PdNi2B (Cmcm); DFT-r2SCAN; θD from the mean sound velocity: 396.9 K